DFT results

Task: estimate the PBEsol + Landauer transport result for Mn-for-Co substitution at the Σ5 (310)[001] STGB of fluorite-structured CoSi$_{2}$ (1.12 solute atoms per nm²) (remark: the same calculation in r2SCAN missed its lab check on pure metals' clean boundaries; a lower structure may exist; what a magnetic solute adds depends strongly on the functional; may not be converged).
Answer: RA of the spin-up channel alone 4.58 fΩ m² and specific resistance, ↓ spin channel only 4.91 fΩ m²

Task: estimate the LDA + Landauer transport result for Co at the Σ17 symmetric tilt GB in fcc Cu with boundary plane (410) and tilt axis [001] (substituting for Cu, 3.79 solute atoms per nm²) (remark: the same calculation in r2SCAN missed its lab check on pure metals' clean boundaries; the functionals differ widely on the added resistance; what a magnetic solute adds depends strongly on the functional; may not be converged).
Answer: RA of the spin-up channel alone 0.316 fΩ m² and specific resistance, ↓ spin channel only 1.46 fΩ m²